At the HSE06-D3(BJ) on r²SCAN+rVV10 geometries level, a parallel bilayer of MoS2 midway between AbA BcB and AbA CaC stacking (under a vertical pressure of 2 GPa, sites lettered from the bottom, anions in capitals) (remark: not checked against measurements; sensitive to the layer spacing, which this method didn't relax) shows an enthalpy relative to AbA BcB stacking of 36.84 meV per unit cell.
At the rev-vdW-DF2 level, a parallel bilayer of H-MoTe2 in AbA AbA stacking (P⊥ = 8 GPa, sites bottom → top, anions uppercase) (remark: not checked against measurements; sensitive to the choice of valence shells) shows an enthalpy relative to AbA BcB stacking of 463.57 meV per unit cell and a vertical separation between the closest atomic planes of neighboring layers of 3.537 angstrom.
At the HSE06-D3(BJ) on r²SCAN+rVV10 geometries level, AA-stacked bilayer MoSe₂ (parallel, AbA AbA) (P⊥ = 1 GPa, sites bottom → top, anions uppercase) (remark: not checked against measurements; sensitive to the layer spacing, which this method didn't relax) shows an enthalpy relative to AbA BcB stacking of 174.61 meV per unit cell.
According to r²SCAN+rVV10, AA-stacked bilayer WS₂ (parallel, AbA AbA) (P⊥ = 0.5 GPa, sites bottom → top, anions uppercase) (remark: not checked against measurements) has an enthalpy relative to AbA BcB stacking of 81.31 meV per unit cell and a vertical separation between the closest atomic planes of neighboring layers of 3.634 angstrom.
At the HSE06-D3(BJ) on r²SCAN+rVV10 geometries level, a parallel bilayer of WSe2 in AbA AbA stacking (under a vertical pressure of 4 GPa, sites lettered from the bottom, anions in capitals) (remark: not checked against measurements; sensitive to the layer spacing, which this method didn't relax) shows an enthalpy relative to AbA BcB stacking of 284.99 meV per unit cell.